| Crystal | Space group | System | Functional | Remark | Result |
|---|---|---|---|---|---|
| YPdAg₄ | F4̄3m, no. 216 | - | r2SCAN+SOC | - | energy of formation -0.2 eV/atom |
| ScPdSn | P6₃mc, no. 186 | - | GGA-PBEsol | - | lowest optical phonon at the zone centre (negative if imaginary) 78.50 cm⁻¹ |
| TaW₃Mo₄ | Pmmm, no. 47 | (100) in-plane biaxial strain of +0.75% | HSE | doubtful | energy relative to the unstrained cell 3.178 meV/atom |
| CaMnAgGe2 | F222 | - | DFT-LDA | - | density of states within about 0.4 eV of the Fermi level 0.434 states/eV per atom; spin polarisation near the Fermi level -13.45 %; largest spin moment on one atom 3.950 μB |
| Cu₅Si | P6̄2m, no. 189 | - | PET-OMat-S (machine-learned potential) | - | elastic constant C44 47.62 GPa; Poisson's ratio (Hill average) 0.351; longitudinal speed of sound in a polycrystal 5.014 km/s; transverse speed of sound in a polycrystal 2.401 km/s; elastic Debye temperature 352.6 K |
| HgMg₃Se₄ | Amm2, no. 38 | - | GGA-PBEsol | doubtful | static permittivity 10 |
| NaSrSb | F4̄3m, no. 216 | - | optB88-vdW | - | lowest optical phonon at the zone centre (negative if imaginary) 129.1 cm⁻¹ |
| InGa₂BP₄ | Pm, no. 6 | - | GGA-PBEsol | - | energy of formation -0.1 eV/atom |
| MnRhPtZn | F-43m | - | r²SCAN | - | density 12.40 g/cm³; mean distance to the nearest neighbour 2.630 Å; lattice constant a 6.074 Å; mean distance from the Zn site to its 8 nearest neighbours 2.630 Å |
| HfRu2P2 | I4/mmm | - | GGA-PBEsol | without LO-TO splitting | top optical phonon 554 cm-1 |
| La₂AsTe | P4/mmm, no. 123 | - | r²SCAN | - | elastic Debye temperature 251.0 K |
| IrRhCuGa | F-43m | - | r²SCAN | - | lowest optical phonon at the zone centre (negative if imaginary) 150.2 cm⁻¹ |